alpha-GaN, As_N–Ca_Ga center, defect charge +2, electron spin 1/2, point symmetry ~C1
functional: DD-PBE0 on HSE06 geometries
total arsenic spin population: 0.42 electrons
total calcium spin population: 0.02 electrons
total gallium spin population: 0.12 electrons
total nitrogen spin population: 0.44 electrons

diamond cubic Si (Fd-3m), As_Si–S_Si center, 0 charge state, S = 1/2, symmetry close to Cs
functional: PBEsol on HSE06 geometries
remark: the cell is far too small for this state
total arsenic spin population: 0.01 electrons
total sulfur spin population: 0.03 electrons
total silicon spin population: 0.96 electrons

zinc-blende GaAs (F-43m), N_As–O_As center, 0 charge state, S = 1/2, symmetry close to Cs
functional: DFT-HSE06
remark: this charge is never the stable one
total arsenic spin population: 0.28 electrons
total gallium spin population: 0.58 electrons
total nitrogen spin population: 0.09 electrons
total oxygen spin population: 0.06 electrons